Simulation summary

According to rev-vdW-DF2, the reaction CH2NH2* → CH2NH* + H* on Pt(111) (remark: this method missed its lab check) has a reaction barrier measured from the adsorbed reactant of 1.27 eV.
According to optB88-vdW//rev-vdW-DF2, CH2CO* → CH2* + CO* on Ir(100) (remark: the same calculation in rev-vdW-DF2 missed its lab check) has a reaction barrier measured from the adsorbed reactant of 0.52 eV and a transition-state energy relative to the gas-phase reactant of -1.78 eV.
At the RPBE//rev-vdW-DF2 level, the reaction SiH2I2* → SiH2I* + I* on Si-terminated CoSi2(111) precovered with 9.0 Cl per nm² (1.12 nm² cell) (remark: the surface itself rearranges; may include a further rebuilding of the surface; only an estimate, as no saddle converged; the reactant is unbound in this method, so this means little; the top lies below the separated reactants or products) shows a reaction barrier measured from the adsorbed reactant of 2.81 eV.
According to r2SCAN+rVV10//rev-vdW-DF2, the dissociation of adsorbed AlH2 into adsorbed AlH and H on the Al/Ru-terminated RuAl(110) surface (remark: the same calculation in rev-vdW-DF2 missed its lab check; the slab's lower magnetic state isn't used) has a reaction barrier measured from the adsorbed reactant of 0.06 eV.
At the rev-vdW-DF2 level, SiH2I2* → SiH2I* + I* on Co/Si-terminated CoSi(100) with 3.4 preadsorbed CH2CHCH2 per nm² (periodic surface cell of 1.17 square nanometres) (remark: this method missed its lab check on clean surfaces' barriers; the layer rearranges into a higher form than its reference, and a lower one may exist; it may split as it lands; the barrier may be too high, as the path starts above the reactants' lowest state) shows a reaction barrier measured from the adsorbed reactant of 0.67 eV.
At the r2SCAN+rVV10//rev-vdW-DF2 level, the reaction HCl* → Cl* + H* on Si-terminated PtSi(011) (axes b < a < c) precovered with 7.6 Pt per nm² (1.58 nm² cell) (remark: the same calculation in rev-vdW-DF2 missed its lab check on clean surfaces' barriers; an adsorbed state may be short-lived; the layer has a lower arrangement that the search missed; the saddle has no imaginary mode on a rigid slab) shows a reaction barrier measured from the adsorbed reactant of 0.10 eV.
At the r2SCAN+rVV10//rev-vdW-DF2 level, CH3OH* → CH2OH* + H* on Al/Cu-terminated η2-CuAl(001) (axes b < c < a) (remark: the same calculation in rev-vdW-DF2 missed its lab check) shows a reaction barrier measured from the adsorbed reactant of 1.60 eV and a transition-state energy relative to the gas-phase reactant of 0.51 eV.
According to rev-vdW-DF2, the reaction SiH3CH3* → CH3* + SiH3* on Ni/Si-terminated NiSi(111) precovered with 1.9 (EtCp) per nm² (periodic surface cell of 1.54 square nanometres) (remark: this method missed its lab check on clean surfaces' barriers; only an estimate, as no saddle converged) has a reaction barrier measured from the adsorbed reactant of 0.91 eV, an activation energy of the reverse reaction from the separately adsorbed products of 2.08 eV and a transition-state energy relative to the gas-phase reactant of 0.58 eV.
According to rev-vdW-DF2, dissociation of adsorbed SiH3CH3 into adsorbed CH3 and SiH3 on the Si-terminated (112) surface of tetragonal WSi2 carrying 4.0 N(CH3)2 per nm² (periodic surface cell of 1.24 square nanometres) (remark: this method missed its lab check on clean surfaces' barriers; the barrier may be too low, as DFT didn't follow the whole path) has a reaction barrier measured from the adsorbed reactant of 1.79 eV, an activation energy of the reverse reaction from the separately adsorbed products of 2.23 eV and a transition-state energy relative to the gas-phase reactant of 1.49 eV.
At the RPBE//rev-vdW-DF2 level, the reaction Al(CH3)2Cl* → Al(CH3)Cl* + CH3* on Al-terminated γ-TiAl(110) precovered with 8.8 CH3 per nm² (1.37 nm² cell) (remark: the surface itself rearranges; the layer rearranges into a lower form than its reference; an adsorbed state may be short-lived; the layer has a lower arrangement that the search missed; the barrier may be too high, as the path starts above the reactants' lowest state; the saddle has no imaginary mode on a rigid slab; counts from the reactant's rearranged layer; the top may be too high, as its layer is in a higher form than the reactant's; the search may have missed a lower arrangement of the layer; may include a further rebuilding of the surface; the layer is metastable; DFT didn't follow the whole path; the reactant is unbound in this method, so this means little) shows a reaction barrier measured from the adsorbed reactant of 0.52 eV.
At the optB88-vdW//rev-vdW-DF2 level, Al(CH3)2Cl* dissociation to Al(CH3)Cl* and CH3* on Al–Co-terminated CoAl(110) with an adlayer of 14.3 Al atoms nm⁻² (periodic surface cell of 0.91 square nanometres) (remark: the same calculation in rev-vdW-DF2 missed its lab check on clean surfaces' barriers; it may split as it lands) shows a reaction barrier measured from the adsorbed reactant of 0.07 eV.
At the RPBE//rev-vdW-DF2 level, the reaction Nb(CH3)3Cl2* → Nb(CH2)(CH3)2Cl2* + H* on Si-terminated NbSi2(10-12) precovered with 3.3 N(CH3)2 per nm² (1.53 nm² cell) (remark: the layer rearranges into a higher form than its reference, and a lower one may exist; the search may have missed a lower arrangement of the layer; the reactant is unbound in this method, so this means little) shows a reaction barrier measured from the adsorbed reactant of 0.50 eV.
At the RPBE//rev-vdW-DF2 level, the CH3OH* → CH3* + OH* step on Al-terminated D0₂₃ ZrAl3(110) (remark: a lower path, on which other bonds change too, may exist) shows a reaction barrier measured from the adsorbed reactant of 1.31 eV and a transition-state energy relative to the gas-phase reactant of 0.97 eV.
According to r2SCAN+rVV10//rev-vdW-DF2, the reaction MoHCp(CO)3* → MoH(CO)3* + (Cp)* on Mo(110) precovered with 11.4 O per nm² (periodic surface cell of 1.75 square nanometres) (remark: the same calculation in rev-vdW-DF2 missed its lab check on clean surfaces' barriers; a bond is so stretched that an adsorbate may be little more than its pieces; it may split as it lands; the layer has a lower arrangement that the search missed; the barrier may be far too high, as the path may not begin at the reactant's lowest pose; the layer rearranges into a higher form than its reference, and a lower one may exist; DFT didn't follow the whole path) has a reaction barrier measured from the adsorbed reactant of 4.40 eV.
According to rev-vdW-DF2, the reaction Rh(PF3)* → Rh* + PF3* on Al/Rh-terminated RhAl(110) precovered with 7.9 P per nm² (1.01 nm² cell) (remark: this method missed its lab check on clean surfaces' barriers; the surface itself rearranges; the layer rearranges into a lower form than its reference; the layer has a lower arrangement that the search missed; counts from the reactant's rearranged layer; the top may be too high, as its layer is in a higher form than the reactant's; the search may have missed a lower arrangement of the layer; the barrier may be too low, as DFT didn't follow the whole path) has a reaction barrier measured from the adsorbed reactant of 0.97 eV.
According to rev-vdW-DF2, HI(ads) → H(ads) + I(ads) over Ru(0001) at 5.9 nm⁻² C2H5 precoverage (periodic surface cell of 1.02 square nanometres) (remark: this method missed its lab check on clean surfaces' barriers; the barrier may be too low, as DFT didn't follow the whole path) has a reaction barrier measured from the adsorbed reactant of 0.05 eV, an activation energy of the reverse reaction from the separately adsorbed products of 2.16 eV and a transition-state energy relative to the gas-phase reactant of -0.21 eV.